Crystal; Space group; System; Theory; Remark; Result; lab value
ZrO2; Pbca; -; DFT (r2SCAN); without LO-TO splitting; maximum zone-center phonon frequency (no LO-TO splitting) 791 cm⁻¹; ZrO2 (monoclinic, P21/c): highest zone-centre phonon 757 cm⁻¹ (highest Raman-active mode, Raman spectroscopy)
GeS; P3m1; (0001)-plane biaxial strain: +2%; hybrid DFT (HSE06); -; computed E_gap 1.00 eV; unstrained GeS (Pnma): band gap 1.65 eV
Y2CuGa; Fm-3m; -; DFT (LDA); without LO-TO splitting; maximum zone-center phonon frequency (no LO-TO splitting) 168 cm⁻¹; -
D03 Fe3Ge; -; (110)-plane biaxial strain: +3%; DFT (r2SCAN); -; "mass density 8.142 g/cm³; mean NN distance 2.467 Å; minimum distance from Fe to its nearest neighbors 2.466 Å; largest Fe–ligand distance in the first coordination shell 2.566 Å; strain perpendicular to the (110) plane -2.974 %"; -
ZrSi; Fm-3m; -; WC; -; formation energy -0.76 eV atom⁻¹; ZrSi (FeB type, Pnma): formation enthalpy -37 kcal/mol (298 K)
Al5PAsSb3; Imm2; under 1 GPa pressure; GW (G0W0@PBEsol); -; computed direct band gap 1.545 eV; -
VMn2; I4/mmm; -; hybrid DFT (HSE06); -; "single-crystal elastic constant C13 135.2 GPa; single-crystal elastic constant C33 541.9 GPa; single-crystal elastic constant C44 134.8 GPa; ν_VRH 0.252; longitudinal wave velocity of the polycrystalline aggregate 7.662 km s⁻¹; polycrystalline transverse sound velocity 4.410 km s⁻¹"; -
YZrIr2Al; I-4m2; uniaxial [001] strain of +1.2%; hybrid DFT (HSE06); without LO-TO splitting; maximum zone-center phonon frequency (no LO-TO splitting) 347 cm⁻¹; -
HfTi2N; Cmmm; -; hybrid DFT (HSE06); doubtful: it includes the strain energy of another functional's geometry; formation energy -1.12 eV atom⁻¹; -
AgSr2LaSe4; P2/m; -; DFT-PBEsol; -; frequency of the lowest Γ-point optical mode (negative values denote imaginary frequencies) -25.95 cm⁻¹; -
CoAl3; Cmcm; -; EAM (force field); -; frequency of the lowest Γ-point optical mode (negative values denote imaginary frequencies) 122.5 cm⁻¹; -
Cs2PdClBr3; Amm2; -; DFT (r2SCAN); -; static k value 4.7; -
Li2MgSnSe4; I-4; -; DFT (r2SCAN); -; "frequency of the lowest Γ-point optical mode (negative values denote imaginary frequencies) 70.27 cm⁻¹; average high-frequency dielectric constant 4.847; mean long-wavelength refractive index 2.202; signed birefringence (nε − nω) 0.068"; -
MnPd2Pb; Fm-3m; (001)-plane biaxial strain: +2.4%; hybrid DFT (HSE06); -; "D(E) averaged from about 0.2 eV below to about 0.2 eV above EF 0.353 states/eV per atom; spin polarisation near the Fermi level -1.65 %; maximum local spin moment 4.580 μ_B; half-trace of the in-plane stress tensor (compression negative) 1.805 GPa"; -
HfAg2; P6/mmm; -; N12; -; mean atomic volume 18.1 Å3/atom; -
VZn3; P63/mmc; -; hybrid DFT (HSE06); doubtful; spin polarisation near the Fermi level -26.80 %; -